{"compound": "Ba1 Cu2 S4 Sn1", "space_group": "#5", "method": "r²SCAN", "shortest Cu–S bond length [angstrom]": 2.22, "shortest Sn–S bond length [angstrom]": 2.42, "shortest Ba–S bond length [angstrom]": 3.27}
{"compound": "Mg1 O4 S1", "space_group": "#216", "method": "r²SCAN", "convex hull distance ΔE_hull [meV per atom]": 79, "crystal binding energy relative to isolated atoms [eV/atom]": 4.72, "D_calc [g/cm3]": 1.68, "expt.": "Mg1 O4 S1 (Cmcm): density 2.93 g/cm³; Mg1 O4 S1 (phase not stated): cohesive energy 2708.1 kJ/mol (298 K)"}
{"compound": "Au1 Rh1 Zn2", "space_group": "#123", "method": "r²SCAN", "interband contribution to ε_2 at 0.5 eV": 34, "interband contribution to ε_2 at 0.75 eV": 42, "interband contribution to ε_2 at 1 eV": 31, "interband contribution to ε_2 at 1.25 eV": 25, "interband contribution to ε_2 at 1.5 eV": 22, "interband contribution to ε_2 at 2 eV": 16}
{"compound": "Ag2 Na1 P1 S4", "space_group": "#121", "method": "r²SCAN + SOC", "SOC-induced valence-band spin splitting [meV]": 0.00, "VB spin-splitting coefficient α [eV Å]": 0.14, "conduction-band spin splitting [meV]": 0.00}
{"compound": "Ag4 Al1 Ba1", "space_group": "#187", "method": "r²SCAN", "real part of the dielectric function at 633 nm": -13, "imaginary part of the dielectric function at 633 nm": 9.1}
{"compound": "Fe2 Ge3 Rh1 Sc3", "space_group": "#38", "method": "r²SCAN", "formation energy per atom [eV/atom]": -0.71}
{"compound": "Br4 Eu1 Li1", "space_group": "#88", "method": "r²SCAN+rVV10", "atomic volume [Å3/atom]": 27.8}
{"compound": "orthorhombic AgF₂", "method": "r²SCAN", "VB1–VB2 splitting in the spin channel of the VBM [eV]": 0.00}